DFT results

r2SCAN+rVV10 predicts that a V_Se (q = 0) center in α-SeO2 (in the selenium-rich limit) has a net moment change of 0.0 μ_B.
r²SCAN predicts that TiNiBe4 in No. 216 has a net magnetization of 0.33 μB/atom.
r²SCAN predicts that the (010) face of In7Ga3 in No. 2 (outermost layer In, subsurface In and Ga) has a WF of 4.13 eV.
r2SCAN+rVV10 gives a V_S (q = 0) center in ZrSnS3 in No. 62 (Wyckoff 4c, x = 0.27, y = 0.25, z = 0.22, sulfur-rich) an E_form of 2.88 eV.
r2SCAN+rVV10 with HSE06 band edges gives a V_Bi center in Ba3Bi2Se6 in No. 12 (Wyckoff position 4i (0.37, 0, 0.45), at the chemical potential limit that most favours the defect) (remark: further charges may be stable) an energy of defect formation with the Fermi level at the gap centre of 1.60 eV.
r2SCAN+rVV10 with HSE06 band edges gives a Ho_Sr center in Sr2GaSiP in No. 11 (lattice site 2e (0.23, 0.25, 0.96), growth environment where the defect forms most readily) (remark: further charges may be stable) an energy of defect formation with the Fermi level at the gap centre of 0.77 eV.
r²SCAN predicts that the (001) face of Ta4MoFe in No. 123 (outermost layer half a plane of Fe, subsurface Ta) has a directionally averaged tensile surface stress of 1.1 N/m.
r2SCAN with HSE06 band edges predicts that a C_N center in SrMgP3O2N5 in No. 14 (Wyckoff position 4e at (0.32, 0.02, 0.7)) has an emission FWHM at 300 K for electron capture in charge state 0 of 0.77 eV.
r²SCAN predicts that BaGe2O5 in No. 64 has an atomic volume of 12.3 Å³/atom.
r2SCAN with HSE06 band edges gives KSnO(PO4) in No. 33 (remark: only lower bounds) an n-type doping limit below the CBM of 0.43 eV.
HSE gives the (100) surface of BaCrF4 in I4/mcm (ending in 2 F over BaCr, from the bulk band edges) an electron affinity (EA) of 1.54 eV.
HSE gives the (001) surface of BaGd2PdO5 in P4/mbm (ending in half a plane of O over Gd2O, from the bulk band edges) an ionization potential of 6.81 eV.
r2SCAN with HSE06 band edges predicts that a Lu_i center in Lu3ScO6 in No. 148 has a ZPL (h⁺ capture at q = +2) of 3.77 eV, a reorganisation energy λ for hole capture by a centre of charge +2 of 1.26 eV, an average phonon energy for hole capture in charge state +2 of 46 meV, a lower-bound estimate of the Huang–Rhys parameter S for hole trapping in charge state +2 of 27.2, a classical barrier for nonradiative hole capture in charge state +2 of 1.25 eV and a free-to-bound emission peak (radiative hole capture, initial q = +2) of 2.51 eV.
r²SCAN gives the (101) surface of CaZn2Ge2 in I4/mmm (ending in Zn over Ge) a WF of 4.54 eV.
r²SCAN gives the (110) surface of titanite-type CaSi2O5 in C2/c (ending in O over CaSi, from the bulk band edges) an ionization potential of 7.88 eV.
r²SCAN predicts that the (2-1-14) face of MgInGaF6 in No. 149 (outermost layer MgInGaF6, subsurface MgInGaF6) has a directionally averaged tensile surface stress of 0.1 N/m.
HSE gives a substitutionally disordered alloy of ZnSnSbAs in No. 122 a computed fundamental gap including spin–orbit effects of 0.28 eV and a computed Eg bowing factor of 0.93 eV.
r²SCAN gives the (101) face of SrCu4Sn2 in No. 140 (outermost layer Cu, subsurface Sn) a Δz of surface Cu (positive away from the slab center) of -0.42 angstrom.
r2SCAN+U gives a substitutionally disordered alloy of CaRh0.5V0.5O3 in No. 62 a heat of formation of -2.50 eV/atom.
r²SCAN predicts that a substitutionally disordered alloy of YP0.5V0.5O4 in No. 141 has an average first-neighbour V–O interatomic distance of 1.70 angstrom and an average first-neighbour P–O interatomic distance of 1.55 angstrom.
r2SCAN+rVV10 with HSE06 band edges predicts that vanadium substituting for gallium in Ag2GaAlTe4 in No. 82 has an emission linewidth at 300 K for hole capture by the -1 charge state of 0.26 eV.
r2SCAN with HSE06 band edges gives Mg on Cu's site in Cu2HgSnSe3S in Cm (in the growth that favours it most) an energy of defect formation with the Fermi level at the gap centre of 0.25 eV.
r²SCAN gives the (100) face of TmOsB4 in No. 55 (outermost layer B, subsurface B) a Δz of surface B (positive away from the slab center) of -0.20 angstrom.
r²SCAN predicts that a V_O (q = 0) center in Zn2Sc2O5 in No. 160 (Wyckoff position 3a at (0, 0, 0.48), O-rich limit) has an energy of formation with atoms fixed at their unrelaxed positions of 5.22 eV and a net moment change of 0.0 μ_B.